Task: estimate the HSE06 on r²SCAN+rVV10 geometries result for HfO$_{2}$:Cd (Pca2₁, 6.25% cation-site substitution, 3.12% of O sites vacant for charge balance) (all stresses relaxed to zero, one SQS model Hf$_{30}$Cd$_{2}$O$_{62}$, homogeneous (not domain-wall) switching with polar and spacer layers swapped).
Answer: calculated E$_{gap}$ (at the transition state) 4.94 eV

Task: estimate the r²SCAN with a full core hole result for an O atom (neighbours Ga at 1.88 Å (which has 4 O), Ga at 1.94 Å (4 O), In at 2.16 Å (5 O), Zn at 2.29 Å (4 O); 2.33 Å from the defect) at an O vacancy (charge +2; the missing O was bonded to 2 Ga and 1 Zn; nearest metals Zn at 2.2 Å, Ga at 2.3 Å, Ga at 2.3 Å, Ga at 3.0 Å and Ga at 3.2 Å) in amorphous In-Ga-Zn oxide (In:Ga:Zn = 1:2:1) (remark: such values missed their lab check; a learned potential made the glass).
Answer: defect-induced shift of the same atom's O K-edge onset -0.07 eV and change in oxygen K-edge X-ray absorption centroid energy from that of the same atom without the defect -0.46 eV

Task: estimate the B2GP-PLYP-D3(BJ)//ωB97X-D3(BJ) result for the gas-phase dissociation Nb(NMe2)3 → Nb(NMe2)2 + NMe2 (remark: not checked against measurements).
Answer: BDE at 0 K 3.48 eV

Q: What does HSE06 give for a Bi substitutional on Hf (Bi$_{\mathrm{Hf}}$) in monoclinic HfO$_{2}$ [P2$_{1}$/c, No. 14] (total spin moment of 1 μB in the 0 charge state and 0 μB in the -1 charge state) (remark: one charge is never the lowest (negative U); such energies were too low in their lab check)?
A: The E$_{em}$ for electron capture at q = 0 (vertical, if radiative) is 2.81 eV and the vertical defect-to-conduction-band transition energy, initial charge -1 is 4.65 eV.

Task: estimate the r²SCAN ΔSCF on HSE06+D3(BJ) geometries result for a Hf atom (bonded to 7 O at 1.99 to 2.26 Å; 2.2 Å into the amorphous HfO2 from the interface) in a stack of a-HfO$_{2}$ on monolayer WSe$_{2}$ (remark: atoms' shifts narrowly missed their lab check; one small model of the interface; the frozen core made Hf's shifts 21% too large in test molecules).
Answer: Hf 4f binding energy shift relative to the average inside the amorphous HfO$_{2}$ 0.06 eV

Task: estimate the PBE0-D3(BJ)//ωB97X-D3(BJ) result for the gas-phase formation of WClF$_{5}$ and BCl$_{2}$F from WF$_{6}$ and BCl$_{3}$ via ligand exchange (remark: not checked against measurements).
Answer: enthalpy of reaction at 298 K -22.8 kJ/mol

Task: estimate the transition-state theory on r²SCAN+rVV10 result for the reaction Hf(NMe2)4 → Hf(NMe2)3* + NMe2* (Hf(NMe2)4 = tetrakis(dimethylamido)hafnium) at a full inhibitor layer of (dimethylamino)trimethylsilane (bound by SiMe3(NMe2) + H* → SiC3H9* + C2H7N; 2.7 per nm²) on amorphous MoO$_{3}$, OH coverage 4.1 nm⁻² (native MoOx model) (surface cell area 1.46 nm², p = 10 Pa) (remark: not checked against measurements; a surface atom is drawn up, over an unknown barrier; from a constrained structure, not a true saddle; one patch of a glass that a learned potential made; with estimated vibrations).
Answer: log10 of the pre-exponential factor for the reaction from the adsorbed state in s⁻¹ at 250 °C 9.9 and lg(k/s⁻¹) for the reaction starting from the adsorbed state, 250 °C 3.6

Task: estimate the r2SCAN result for Hf$_{0.5}$Zr$_{0.5}$O$_{2}$:La (Pca2₁, 6.25% cation-site substitution, 1.56% of O sites vacant for charge balance) (film orientation (001), biaxial strain 0%, one Hf$_{15}$Zr$_{15}$La$_{2}$O$_{63}$ SQS, switching path: uniform, via Pbcm, oxygen through the cation planes) (remark: the same calculation in r2SCAN+rVV10 missed its lab check; real films switch at far lower fields).
Answer: intrinsic coercive field from max. dE/dP along the path, forward switching 17.1 MV/cm and homogeneous-switching coercive field from the path's steepest slope, backward 16.7 MV/cm

Q: What does r2SCAN give for a Sn–O defect pair (Sn$_{\mathrm{In}}$–O$_{\mathrm{i}}$) in cubic In$_{2}$O$_{3}$ (net charge +1, at the In lattice position having 6 O atoms 2.13 to 2.23 Å away)?
A: The Bader partial charge q on one oxygen atom lying 1.0 Å from the defect center is -0.71 e, the Bader partial charge q on one oxygen atom lying 2.1 Å from the defect center is -0.72 e, the ⟨q$_{Bader}$⟩ over 3 O atoms at 2.2 Å from the defect centre is -1.29 e, the Bader partial charge q on one oxygen atom lying 2.4 Å from the defect center is -1.29 e, the Bader partial charge q on one oxygen atom lying 3.0 Å from the defect center is -1.28 e and the Bader partial charge q on one indium atom lying 3.1 Å from the defect center is 1.94 e.

Q: What does r2SCAN give for θ-CuAl$_{2}$ (112)[1-10] STGB containing P substituted for Al (segregant areal density 1.21 nm^-2) (remark: may include another fault beside the boundary; a lower structure may exist)?
A: The nearest-neighbor P-Cu distance (shortest) is 2.33 angstrom, the nearest-neighbor P-Al distance (shortest) is 2.35 angstrom and the solute-induced expansion normal to the boundary (relative to the clean boundary) is -0.01 angstrom.

Q: What does r²SCAN+rVV10 give for the reaction HfCp(NMe2)3 → Hf(C5H5)(NMe2)2* + NMe2* (HfCp(NMe2)3 = (cyclopentadienyl)tris(dimethylamido)hafnium) at a full inhibitor layer of butanethiol (bound by BuSH → C4H9* + S* + ½ H2; 2.7 per nm²) on clean (110) surface of tungsten (surface cell area 1.48 nm²) (remark: not checked against measurements; an unconfirmed saddle; the inhibitors move aside, over an unknown barrier)?
A: The transition-state level, with the zero of energy at the separated reactants is 1.32 eV, the energy barrier with respect to the adsorbed state is 2.24 eV and the shift of the transition-state energy by the inhibitor, inhibited less uninhibited surface, each at its best site is 4.29 eV.

Q: What does r²SCAN+rVV10 give for In-doped wurtzite Al$_{0.75}$Sc$_{0.25}$N with In on 12.5% of cation sites (fully relaxed, one Al$_{30}$Sc$_{12}$In$_{6}$N$_{48}$ SQS, lowest unconstrained polarization switching pathway found for 48 f.u.) (remark: not checked against measurements)?
A: The ferroelectric switching barrier is 80.5 meV per formula unit.

Q: What does r²SCAN+rVV10//PBE0-D3(BJ) give for the gas-phase reaction SiHBr3 → SiHBr2 + Br (remark: not checked against measurements)?
A: The reaction enthalpy at 298 K is 368.8 kJ/mol.

Q: What does r2SCAN give for an O atom (bonded to 1 Ga and 2 Zn; 3.56 Å from the defect) at interstitial H (charge +1; as a hydroxyl; nearest metals Ga at 2.4 Å, Ga at 2.5 Å, Ga at 2.5 Å, Ga at 2.7 Å and In at 3.2 Å) in amorphous 1:3:2 indium-gallium-zinc oxide (remark: not checked against measurements; a learned potential made the glass; without the cell's charged background, about 0.2 eV higher per unit of positive charge; with the core hole its sign may differ)?
A: The initial-state chemical shift of the O 1s binding energy from its mean in the defect-free film is 0.15 eV and the initial-state chemical shift of the O 1s XPS binding energy from the same atom's defect-free value is 0.57 eV.

Q: What does HISS give for interstitial H in amorphous Ga-Zn oxide (Ga:Zn = 5:1) (mean over samples) (remark: a learned potential made the glass; not checked against measurements)?
A: The +1/-1 charge-state transition level measured downward from the CBM (each charge at its preferred site, non-hydride configurations excluded at -1) is 0.06 eV and the (+1/-1) charge transition level below the conduction band minimum, between the most stable site of each charge state is 0.15 eV.

Task: estimate the RPBE-D3//r²SCAN+rVV10 result for acetylacetone (enol) adsorbed on GaN(0001), with OH on three in four of the top Ga atoms and H2O on the rest (adsorbed without dissociation, 0.95/nm²) (remark: not checked against measurements; the slab has an unscreened polarization field; the surface is metastable, as it has a lower form).
Answer: E$_{ads}$ (negative for stable adsorption) -0.57 eV

Task: estimate the HSE06 result for an O vacancy with added 2 H near the interface of amorphous SiO2 on amorphous InGaZnO4 (5.6 Å into the amorphous SiO2 from interface 1) (remark: one site in one model).
Answer: net spin polarization N↑ − N↓ in charge state +1 1 Bohr magnetons and maximum Hirshfeld spin moment on a single atom (H), charge state +1 0.86 Bohr magnetons

Task: estimate the r²SCAN-D4//ωB97X-D3(BJ) result for the loss of O⁻ from SnOI$_{2}$ on gas-phase electron attachment to leave neutral SnI$_{2}$ (remark: not checked against measurements).
Answer: reaction threshold energy from thermochemistry at 0 K 1.23 eV

Task: estimate the HSE06 result for oxygen vacancy near the a-ZrO$_{2}$/a-Al$_{2}$O$_{3}$ interface (distance to interface 1 = 5.7 Å, in a-ZrO$_{2}$, Zr coordination number 3) (remark: one site in one model; the glass itself may hold the carrier; this method missed its lab check).
Answer: +1/0 trap level above the valence band edge of amorphous ZrO$_{2}$ 4.47 eV, (+1/0) charge transition level below the CBM of amorphous ZrO$_{2}$ 0.60 eV, +1/0 trap level above the valence band edge of amorphous Al$_{2}$O$_{3}$ 4.49 eV and (+1/0) charge transition level below the CBM of amorphous Al$_{2}$O$_{3}$ 0.95 eV

Task: estimate the HSE06 + one-dimensional multiphonon theory result for a H interstitial (H$_{\mathrm{i}}$) in Ge (overall spin moment 1 μB when the defect charge is 0, 0 μB when it is -1, metastable arrangement when it is 0) (remark: one charge is never the lowest (negative U); from an extrapolated curve; other routes probably dominate; such values missed their lab check badly, and real capture can be far faster).
Answer: direct nonradiative multiphonon electron capture cross section at T = 300 K, initial charge state 0 2e-23 cm², direct nonradiative multiphonon electron capture cross section at T = 450 K, initial charge state 0 4.8e-21 cm², C$_{n}$ (300 K, direct multiphonon capture, defect charge q = 0 before capture) 5.1e-16 cm³/s and apparent activation energy for thermally activated electron capture, from σ$_{n}$(T) near 300 K, capture at charge 0 0.38 eV

Task: estimate the r²SCAN+rVV10 result for H$_{2}$Se on clean Mo(110) (adsorbed without dissociation, 0.89/nm²) (remark: this method missed its lab check; at best metastable, as a reacted form is lower in r2SCAN+rVV10).
Answer: E$_{ads}$ (negative for stable adsorption) -1.20 eV

Q: What does RPBE give for a single Mo adatom on Cu(111) with Al in a quarter of its top layer (remark: not checked against measurements; the added element's arrangement is assumed)?
A: The E$_{d}$ (hopping, easiest direction) is 0.052 eV.

Task: estimate the ωB97M-V/SMD//B3LYP-D4 with 12 explicit outer waters result for aqueous [Bi(C3H4N2)(H2O)7]³⁺ (dodecahedral, singlet, ligand bound by 1 ring N, protonated at ring N; ligand, in any protonation state: imidazole).
Answer: Σq_IAO(outer H2O) 0.66 e

Q: What does RPBE give for the Ti adatom on the mixed Si–Ti termination of C49-phase TiSi$_{2}$(001) (unreconstructed) (remark: the same calculation in r2SCAN missed its lab check on pure metals' adatoms; its lowest form is Ti on Si's site plus Si adatom; uses lower magnetic states in which it wasn't relaxed; this ideal face wouldn't be stable in equilibrium)?
A: The diffusion barrier E$_{m}$ along [100] is 1.20 eV, the effective diffusion barrier along [100], formation energy plus migration barrier, stoichiometric crystal at 300 °C is 2.67 eV and the saddle-point energy E$_{sp}$ for jumps parallel to [100], measured from the unreconstructed defect is 0.68 eV.

Task: estimate the LAK on r²SCAN geometries result for an O atom (neighbours Zn at 1.86 Å (which has 3 O), Zn at 1.88 Å (3 O), Zn at 1.97 Å (4 O); 2.98 Å from the defect) at an O vacancy (charge +1; the missing O was bonded to 4 Zn; nearest metals Zn at 1.9 Å, Zn at 2.0 Å, Zn at 2.3 Å, Zn at 2.5 Å and Zn at 2.6 Å) in amorphous 1:3:6 indium-gallium-zinc oxide (remark: not checked against measurements; a learned potential made the glass; it may ionize in a larger cell; this form is never the stable one in HSE06).
Answer: ¹⁷O isotropic hyperfine coupling constant -59.7 MHz, principal ¹⁷O HFCC (smallest in magnitude) -53.5 MHz, ¹⁷O hyperfine principal value (intermediate in magnitude) -54.1 MHz and largest-magnitude principal value of the ¹⁷O hyperfine tensor -71.5 MHz

Q: What does r²SCAN-D4//ωB97X-D3(BJ) give for gaseous Si3Cl8 (name: octachlorotrisilane)?
A: The AIE is 9.05 eV.

Task: estimate the r²SCAN+rVV10 result for polar orthorhombic (Pca21) Hf0.5Zr0.5O2 with La on 6.25% of the cation sites, Ga on 6.25% of the cation sites and compensating vacancies on 3.12% of the O sites (stress-free, one quasi-random Hf14Zr14La2Ga2O62 cell, lowest unconstrained path found for polarization reversal in 32 formula units) (remark: not checked against measurements; the path passes a structure below both polar states).
Answer: ferroelectric switching barrier 10.1 meV per formula unit

Task: estimate the ωB97M-V/C-PCM//B3LYP-D4 result for the aqueous cleavage of the Hf-N bond of Hf(OH)3-NHHf(OH)3 (a cluster model of the oxidised surface of a nitride of Hf) by acid hydrolysis with H3O⁺ (3 further explicit waters, etchant at 1 mol/L, hydrolysis) (remark: this method missed its lab check; the change with temperature is unreliable; rough, as its top isn't a saddle; the metal has fewer neighbors than in many solids, so may react far more easily than its film; the metal may hold too few waters; ωB97M-V's barriers on metals are below measured ones; forms with a further bridge, which can be much lower, were left out).
Answer: log10 of the Eyring rate constant per bond (s⁻¹) at 80 °C and 1 M etchant 3.4 and log10 of the Eyring rate constant per bond (s⁻¹) at 160 °C and 1 M etchant 5.2

Task: estimate the B2GP-PLYP-D3(BJ)//ωB97X-D3(BJ) result for the gas-phase dissociative electron attachment e⁻ + ZnMe(nPr) → ZnMe⁻ + nPr (remark: not checked against measurements).
Answer: reaction threshold energy from thermochemistry at 0 K 2.09 eV

Task: estimate the transition-state theory on PBE0-D3(BJ) result for the gas-phase reaction Ga(tBu)3 + H2O → Ga(tBu)2(OH) + isobutane (remark: not checked against measurements; the barrier from the reactants' complex may be much higher).
Answer: log10 of the pseudo-first-order rate coefficient (s⁻¹) at 200 °C under 100 Pa of the co-reactant -1.8, log10 of the pseudo-first-order rate coefficient (s⁻¹) at 300 °C under 100 Pa of the co-reactant -1.1 and log10 of the pseudo-first-order rate coefficient (s⁻¹) at 400 °C under 100 Pa of the co-reactant -0.5

Task: estimate the harmonic transition-state theory on r²SCAN+rVV10//rev-vdW-DF2 result for loss of one O atom from adsorbed HCO to the surface, forming CH* and O*, on Si-terminated WSi$_{2}$(112) in the tetragonal phase (remark: the same calculation in rev-vdW-DF2 missed its lab check on barriers).
Answer: base-10 logarithm of the forward reaction rate constant in s⁻¹ at 200 °C 4.3, base-10 logarithm of the forward reaction rate constant in s⁻¹ at 300 °C 5.9 and base-10 logarithm of the forward reaction rate constant in s⁻¹ at 400 °C 7.0

Task: estimate the r2SCAN result for a Ge interstitial (Ge$_{\mathrm{i}}$) in 4H-SiC [P6$_{3}$mc, No. 186] (at the energy minimum of the migration path) (remark: a rival form or path lies close; not checked against measurements).
Answer: relaxation volume of the defect with charge +2, electron chemical potential at the VBM 14.8 Å³ and ΔV$_{rel}$ (q = +2, E$_{F}$ = E$_{C}$) 15.5 Å³